1. α-quartz SiO₂ (space group #154), F–vacancy complex (F_O–Vac_Si), charge -2, spin 1/2, about C1 symmetry, nucleus: O with 2 Si at 1.61 to 1.81 Å, part of the defect, 3.88 Å from the atom with the most spin: r2SCAN on HSE06 geometries (remark: HSE06, which gave the structure, may spread the hole too far; in a test radical the isotropic part was over 25% off the all-electron value) isotropic part of the ¹⁷O hyperfine tensor 0.10 MHz, electron–nuclear dipolar coupling constant T for ¹⁷O (A∥ = A_iso + 2T) -0.14 MHz
2. the second transition state in the aqueous cleavage of the Si-H bond of Si(SiH3)F2-H (a cluster model of silicon) by OH⁻, 3 further explicit waters, etchant at 1 mol/L, associative path; at this point: Si-H breaks and 3 H transfers: B3LYP-D4/C-PCM Si–H_LG distance (LG: leaving group) 2.057 Å, magnitude of the imaginary wavenumber 644 cm⁻¹
3. a-In–Ga–Zn–O with cation ratio In:Ga:Zn = 1:3:6, Ga atom (bonded to 5 O at 1.87 to 2.06 Å), undefected host, quenched structure no. 4: HSE06 on r2SCAN geometries (remark: such values missed their lab check; a learned potential made the glass) ⁷¹Ga quadrupole coupling constant (C_Q) 15.9 MHz
4. a-In–Ga–Zn–O with cation ratio In:Ga:Zn = 4:2:3, O atom (bonded to 1 In, 1 Ga and 2 Zn at 1.92 to 2.10 Å), undefected host, quenched structure no. 5: r2SCAN with semicore states (remark: such values missed their lab check; a learned potential made the glass; the sign means little, as η is near 1) NQCC C_Q for ¹⁷O 1.44 MHz
5. non-crystalline Ga₂O₃, O atom (bonded to 3 Ga at 1.86 to 1.91 Å), undefected host, quenched structure no. 3: LAK on r2SCAN geometries (remark: such values missed their lab check; a learned potential made the glass) NQCC C_Q for ¹⁷O 6.10 MHz
6. Mn-doped Σ9 (114)[11̄0] symmetric tilt grain boundary in bcc Mo, substitutional at Mo site, 1.19 solute atoms/nm²: LDA + Landauer transport (remark: the same calculation in r2SCAN missed its lab check on pure metals' clean boundaries; what a magnetic solute adds depends strongly on the functional; the functionals differ on the solute's moment; may not be converged; its magnetic state is unsure) RA_↑ 1.62 fΩ m², RA_↓ 1.62 fΩ m²
7. free-standing rutile (P42/mnm) GeO₂(101) slab with 6 cation layers, biaxial strain ε = -2%, bare surfaces: r2SCAN+rVV10 (remark: not checked against measurements) bulk stress σxx at the same strain (x along the 4.32 Å in-plane cell edge, tension positive) -8.96 GPa, in-plane normal stress of the equally strained bulk transverse to the 4.32 Å lattice vector (positive in tension) -11.18 GPa, absolute value of the bulk shear stress τxy at the film's strain (x along the 4.32 Å lattice vector, z along the film normal) 0.00 GPa, surface stress σs parallel to the 4.32 Å side of the cell (+ tensile, − compressive) 3.96 N/m, surface stress perpendicular to the 4.32 Å cell edge (tensile positive) 4.90 N/m, absolute shear surface stress along the 4.32 Å lattice vector 0.00 N/m
8. a-InGaZnO₄ functionalized with OH at 6.9 groups/nm², surface Ga atom (bonded to 5 O, and to Cl of the adsorbate; 1.8 Å below the adsorbate-free surface's top heavy atom) beside intact adsorbed MoO2Cl2, coverage = 0.86/nm2: r2SCAN ΔSCF on r2SCAN+rVV10 geometries (remark: its lab check passed, but had no case like this; one small patch, and a learned potential made the glass; the surface is metastable, as it has a lower form; partly dissociated, with a bond stretched by over 18%; its calibration, in a metal, may not carry over; at best metastable, as a reacted form is lower; a bond of the surface opens) Ga 2p3/2 XPS peak position on a binding-energy scale zeroed at the adsorbate-free surface's vacuum level and calibrated with one measured line 1122.48 eV
9. the reaction CH2N* → HCN* + H* on W(110): RPBE//rev-vdW-DF2 Ea from the adsorbed reactant 0.45 eV
10. unmodified GaN (101̄0) surface, ordered monolayer of the thiol C12H26S (R-SH → RS* + H*, R = dodecyl, H* on a surface anion): BEEF-vdW on rev-vdW-DF2 geometries (remark: this kind of calculation missed its lab check) surface coverage that minimizes the energy per molecule (out of 2.43, 3.04 and 4.06) 2.43 molecules/nm²
11. 4H-SiC (space group #186), Mn-for-Si substitution (Mn_Si), 4H, site Si_k, q = -2, 2S = 5, n_def = 1 × 10²⁰ cm⁻³, no phonon-carrier scattering: HSE06 (partly with r2SCAN force constants) + T-matrix and Boltzmann transport (remark: the same calculation in r2SCAN missed its lab check on dopants that give free carriers; the defect's scattering is probably a little low; leaves out scattering by the defect's spin or reorientation) phonon thermal conductivity normal to the c-axis at 300 K 230 W m-1 K-1, lattice thermal conductivity along the c axis at 300 K 199 W m-1 K-1
12. aqueous [Ti(C₆H₅O₂)(OH)(H₂O)₄]²⁺ ion, octahedral, singlet, ligand bound by 1 phenolic O, protonated at phenolic O; ligand, in any protonation state: catecholate: ωB97M-V/SMD//B3LYP-D4 with no outer waters Wiberg bond order from Ti to the ligand's phenolic O 1.12, WBI(Ti–OH) 1.19, smallest Wiberg bond order among the Ti–OH2 bonds 0.33, WBI_max(Ti–OH₂) 0.41
13. Si (space group #227), Ni on an interstitial site at the 90° Lomer dislocation, Burgers vector 1/2⟨110⟩, line along ⟨110⟩, glide plane (001), core structure: 5/7 ring, one defect per 15.4 Å of line: dielectric-dependent r2SCAN hybrid on r2SCAN geometries (remark: the same calculation in r2SCAN missed its lab check; the crystal between the cell's cores is strongly sheared) Eb to the dislocation (q = 0, Eb > 0 attractive) 0.42 eV
14. polar orthorhombic (Pca21) HfO₂ with Al on 6.25% of the cation sites and Ta on 6.25% of the cation sites, zero external stress, random alloy modelled by one Hf₂₈Al₂Ta₂O₆₄ SQS: r2SCAN+rVV10 (remark: not checked against measurements) a 5.233 Å, cell length b 4.979 Å, cell parameter c 5.021 Å
15. loss of H⁺ from [Co(C₃H₄N₂)(H₂O)₅]²⁺ to form [Co(C₃H₄N₂)(OH)(H₂O)₄]⁺ in aqueous solution, ligand, in any protonation state: pyrazole: ωB97M-V/SMD//B3LYP-D4 with no outer waters and a literature proton hydration energy (remark: this method missed its lab check; the method's mean absolute error on like measurements is 4.1 log units) dissociation constant (pKa, 25 °C) 8.3, standard-state reaction Gibbs free energy (25 °C) 47.6 kJ/mol
16. aqueous [Co(C₂H₃N)(H₂O)₅]²⁺ ion, octahedral, quartet, ligand bound by 1 N; ligand, in any protonation state: acetonitrile: B3LYP-D4/C-PCM with no outer waters O–H bond length of the H with the most positive partial charge 0.971 Å, zero-point energy correction 444.3 kJ/mol, ligancy of Co 6
17. surface obtained by adding 1.3 Cl atoms per nm² to bare Ru(0001), recoil ejection of Cl from the surface, 0.76 nm² slab at 0 K, outermost Cl launched along the outward normal, 3 bonds to substrate Ru: r2SCAN molecular dynamics (remark: this method missed its lab check on differences between elements' cohesive energies) recoil ejection threshold 3.94 eV, threshold recoil energy divided by the unrelaxed removal energy 1.01
18. substrate-free ZrO₂ film 6 cation layers thick, cut parallel to the (110) plane of the tetragonal P42/nmc crystal, both surfaces with 2 × (2 F in place of one O) per 26 Å² cell each, indexed to a 3.6 Å × 3.6 Å × 5.2 Å cell: one-shot HSE06 on r2SCAN+rVV10 orbitals and geometries (remark: this method missed its lab check; it may have no barrier to the lower form; only metastable; the k-mesh can miss a band edge) ionisation energy from the bulk band edge (face with the higher vacuum level) 9.03 eV, ionization energy from the bulk VBM at the surface with the lower vacuum level 8.91 eV
19. Mo self-diffusion along the coincidence interface of Mo(110) with N-terminated WC-type TaN(0001), 15:14 lattice match, 0.4° rotation, strains of 1.4% and -0.7% in TaN: GGA-PBEsol (remark: the same calculation in r2SCAN missed its lab check; an idealized interface) Q = E_f + Em along [1̄11] (E_f = 0 if no defect must form) 4.25 eV, Q = E_f + Em along [11̄2] (E_f = 0 if no defect must form) 3.65 eV
20. HfZrO₄ (space group #7), C–N complex (C_O–N_O), polar orthorhombic structure, (001) planes alternately occupied by hafnium and zirconium, +1 charge state, first oxygen site having 2 Hf neighbors at 2.12–2.24 Å and 2 Zr at 2.15–2.26 Å, the second having 2 Hf at 2.13–2.25 Å and 2 Zr at 2.13–2.26 Å: r²SCAN (remark: such values missed their lab check) O 1s BE(defective) − BE(pristine), initial state only, single atom, 2nd highest value of 3 kinds of site at 3.1 Å from the defect centre 0.12 eV, initial-state O 1s ΔBE referenced to the defect-free host (1 atom, distance to defect center 3.1 Å, algebraic maximum over 3 nonequivalent sites at that distance) 0.24 eV, O 1s XPS binding energy shift from the pristine host (initial-state approximation, one atom 3.5 Å away from the defect center) 0.29 eV, O 1s XPS binding energy shift from the pristine host (initial-state approximation, one atom 3.7 Å away from the defect center) 0.31 eV, O 1s XPS binding energy shift from the pristine host (initial-state approximation, one atom 4.5 Å away from the defect center) 0.34 eV, O 1s XPS binding energy shift from the pristine host (initial-state approximation, one atom 5.1 Å away from the defect center) 0.32 eV
21. Nb_S defect in a free-standing 2H-WS₂ monolayer: r2SCAN+rVV10 (remark: a lower bound, as the guest's own compounds aren't counted; not checked against measurements) formation energy of the neutral defect under W-rich conditions, with μ_Nb referenced to bcc Nb 3.32 eV, formation energy of the neutral defect under S-rich conditions, with μ_Nb referenced to bcc Nb 4.60 eV
22. O vacancy at the 180° domain wall on (100) in polar orthorhombic (Pca2₁) HfO₂, with the tetragonal pattern reversed and the polar layers in register, charge +2, defect at (0.25, 0.25, 0.25) of the non-polar parent's cell, 4-fold O site, one defect per 51 Å² of wall: HSE06 on r2SCAN+rVV10 geometries (remark: not checked against measurements; uncorrected for its images' field, which can attract the wall) magnitude of the defect energy difference between the two domains 0.008 eV
23. gas-phase dissociative ionization e⁻ + AsPhCl2 → AsPhCl⁺ + Cl + 2 e⁻: r2SCAN-D4//ωB97X-D3(BJ) (remark: not checked against measurements) thermochemical reaction threshold ΔE(0 K) 10.68 eV
24. Al vacancy on Al/Au-terminated fluorite AuAl2(110), bulk-truncated surface: r2SCAN + transition-state theory with r2SCAN vibrations (remark: this method missed its lab check on pure metals' adatoms; this ideal face wouldn't be stable in equilibrium) decimal logarithm of the defect diffusivity in cm²/s for surface migration along [1̄10] at 300 °C -6.3, log10 of the surface mass-transport diffusivity δD (cm³/s) at 100 °C along [1̄10], stoichiometric crystal -25.6, log10 of the surface mass-transport diffusivity δD (cm³/s) at 300 °C along [1̄10], stoichiometric crystal -20.4, log10 of the surface mass-transport diffusivity δD (cm³/s) at 400 °C along [1̄10], stoichiometric crystal -18.9
25. wurtzite AlN with Mg on 4.17% of the cation sites and Zr on 4.17% of the cation sites, stress-free, one quasi-random Al44Mg2Zr2N48 cell: r2SCAN+rVV10 static dielectric tensor component ε11 = ε22 at constant strain (3 ∥ c) 8.13, c-axis static dielectric constant, strain-clamped 9.97
26. surface reaction SiCl₂I_ads → SiCl₂_ads + I_ads on tetragonal MoSi₂(110) terminated by both Mo and Si atoms: rev-vdW-DF2 (remark: not checked against measurements) energy of reaction with all species adsorbed separately 0.14 eV
27. Te-substituted GaAs (F-43m, 3.12% Te occupancy on the As site, 6.9×10²⁰ cm⁻³), periodic neutral impurities, r2SCAN lattice of the undoped host, spin-orbit coupling neglected: r²SCAN (remark: not checked against measurements; the sampled k-points may miss some valleys) Fermi energy measured from the bottom of the conduction band in the dopant-free host with as many added electrons and a uniform neutralizing background 0.744 eV
28. one N atom replacing one O atom in amorphous In-Ga-Zn oxide (In:Ga:Zn atomic ratio 1:3:2), on a host O site, original nearest neighbours Ga (1.86 Å), Ga (1.89 Å) and In (2.19 Å): HSE (remark: a learned potential made the glass; not checked against measurements, and a related check on crystals missed; the RPA puts such levels lower in energy; one site in one model; includes a lasting rearrangement of the glass) (-1/+1) charge transition level below the CBM 1.26 eV
29. dissociative electron ionisation of an isolated BiF₄ molecule into BiF₃⁺, atomic fluorine and 2 outgoing electrons: CCSD(T)//ωB97X-D3(BJ) (remark: not checked against measurements) thermochemical reaction threshold ΔE(0 K) 13.33 eV
30. N(CH3)2 adsorbed on Al/Ni-terminated NiAl(110) precovered with 6.4 O per nm², 0.94 nm² cell: r2SCAN+rVV10//rev-vdW-DF2 (remark: the same calculation in rev-vdW-DF2 missed its lab check on clean surfaces; the search may have missed a lower arrangement of the layer) ΔEf (vs. CH₄(g), NH₃(g), H₂(g)) 1.40 eV, adsorption energy penalty vs. the clean surface (positive = weaker binding) -0.30 eV
31. bare Cu(111), full inhibitor layer of tris(dimethylamino)(methyl)silane (bound by SiMe(NMe2)3 → SiC7H20N3* + ½ H2), 1.48 nm² cell, 2.0 molecules per nm²: r2SCAN+rVV10 (remark: the full layer is unfavourable at 200 °C and 100 Pa; this layer may not form) diameter of the largest gap after removing the most weakly bound molecule 6.4 Å, van der Waals footprint of the molecules as a fraction of the surface area 0.94, maximum gap diameter, d_max 1.5 Å, mean height of the topmost atoms of the molecules above the surface 7.4 Å
32. amorphous TiO₂ with 4.1 OH per 100 Å² of surface, reaction [C2H3O2]* + TiCl4 → Cl* + [C2H3O2]TiCl3* at a full inhibitor layer of acetic acid (bound by AcOH + OH* → C2H3O2* + H2O; 4.1 per nm²), less one molecule per cell,, surface cell area 1.46 nm², p = 10 Pa: transition-state theory on r2SCAN+rVV10 (remark: not checked against measurements; one patch of a glass that a learned potential made; the product can fall back, so it assumes a further step that takes 1 s; with estimated vibrations) log10 of the net rate per site in s⁻¹ at 150 °C, ignoring competing reactions -4.6, log10 of the net rate per site in s⁻¹ at 250 °C, ignoring competing reactions -6.2, log10 of the net rate per site in s⁻¹ at 350 °C, ignoring competing reactions -7.4